DFT results

formula & system & functional & remark & result \\
\hline
a parallel bilayer of MoSe2 sliding from AbA BcB to AbA CaC stacking & at +2% biaxial strain, sites lettered from the bottom, anions in capitals & optB86b-vdW & not checked against measurements & lattice constant (fixed at the monolayer value under this strain) 3.357 Å; change in the potential step ΔV = V(vacuum above) − V(vacuum below) 120.1 mV; reversible 2D polarisation P$_{⊥}$ (half the absolute change in perpendicular dipole moment per unit area) 0.532 pC/m; 2D elastic tensor component C$_{11}$ of one layer 100.1 N/m; 2D elastic tensor component C$_{12}$ of one layer 22.6 N/m \\
amorphous In-Ga-Zn-O (In:Ga:Zn = 5:1:6) & Zn atom (bonded to 4 O; 3.31 Å from the defect) at interstitial H (charge -1; as H on metal; nearest metals Zn at 1.7 Å, Zn at 1.7 Å, Zn at 1.8 Å, In at 2.9 Å and Zn at 3.3 Å) & DFT-r2SCAN & such values missed their lab check; a learned potential made the glass; usually not the lowest form at this charge; includes a lasting rearrangement of the glass & electric quadrupole interaction constant C_Q(⁶⁷Zn) 18.3 MHz; EFG asymmetry parameter η 0.57 \\
vapor-phase ligand metathesis of In(CH$_{3}$)$_{3}$ with SiH$_{2}$Cl$_{2}$ giving InH(CH$_{3}$)$_{2}$ and SiHCl$_{2}$CH$_{3}$ & - & PBE0-D3(BJ)//ωB97X-D3(BJ) & not checked against measurements & enthalpy change from reactants to products at 298 K -41.4 kJ mol⁻¹ \\
Si substituting for Co at the coincidence interface of Si-terminated CoSi2(111) with bcc Ta(110) & one antisite defect in every 1.22 nm², 5:8 surface cells coincident, 24.7° twist, Ta lattice strained by 0.5% and -1.5% & DFT-r2SCAN & not checked against measurements; an idealized interface, with no sites tried inside the Ta; the conductor would break within itself first & ΔE$_{seg}$^s, bulk CoSi$_{2}$ substitutional site → CoSi$_{2}$ fracture surface, antisite atom (negative if segregation is favored) -1.50 eV \\